First-principles data

Crystal, Case, Theory, Remark, Strain energy relative to the stress-free cell [meV per formula unit], Mean in-plane stress (positive if tensile) [GPa]
NaTaO₃ perovskite, "(111) epilayer with -2% biaxial strain, sp. gr. P21/c", DFT-LDA, not checked against measurements, 32.7, -5.0